Simulation summary

Formula; Symmetry; System; Method; Remark; Result
Cu4RhTa; F-43m, no. 216; -; r2SCAN meta-GGA; -; "density of states within about 0.4 eV of the Fermi level 0.384 states/eV per atom; shear modulus (Hill average) 88.43 GPa; Young's modulus (Hill average) 233.5 GPa; elastic constant C11 354.9 GPa; elastic constant C12 147.6 GPa; elastic constant C44 79.52 GPa"
FeGa12Y4; Im-3m, no. 229; -; HSE06 hybrid DFT; doubtful; "density of states within about 0.4 eV of the Fermi level 0.244 states/eV per atom; spin polarisation near the Fermi level -18.53 %"
Mn5Al; Cmmm; neutral Mn vacancy (site 1 of 3), 36-atom cell; r2SCAN meta-GGA; doubtful; "density of states within about 0.4 eV of the Fermi level 0.864 states/eV per atom; spin polarisation near the Fermi level 5.87 %; net spin moment of the cell 18.8 μB; largest spin moment on one atom 3.250 μB"
AlIrV6; Pm-3, no. 200; neutral iridium vacancy defect, 32-atom cell; mBEEF; -; density of states within about 0.4 eV of the Fermi level 1.034 states/eV per atom
Pd5CuSn2; Pbam; neutral N interstitial, 32-atom cell; vdW-DF3-opt2; -; density of states within about 0.4 eV of the Fermi level 0.358 states/eV per atom
Ti4Nb4Rh; I4/mmm; Ta substituting for Nb, 1 in 12; HSE06 hybrid DFT; -; density of states within about 0.4 eV of the Fermi level 1.028 states/eV per atom
Au2Ag; I41/amd; neutral Ag-on-Au antisite (next to 4 Ag and 8 Au), 24-atom cell; HSE03; doubtful; density of states within about 0.4 eV of the Fermi level 0.265 states/eV per atom
Zr3FeSi3; C2/m; -; HSEsol; -; density of states within about 0.4 eV of the Fermi level 0.314 states/eV per atom
IrNZr3; Cmcm, no. 63; -; HSE06 hybrid DFT; -; density of states within about 0.4 eV of the Fermi level 0.361 states/eV per atom
As4CaHfY2; P2/m, no. 10; -; vdW-DF2; -; density of states within about 0.4 eV of the Fermi level 0.155 states/eV per atom
AuHf4Zn3; Pmm2, no. 25; -; DFT (PBEsol); -; density of states within about 0.4 eV of the Fermi level 0.880 states/eV per atom
AgCuGeTe4Zn; I-4, no. 82; -; v2-sregTM; -; density of states within about 0.4 eV of the Fermi level 0.158 states/eV per atom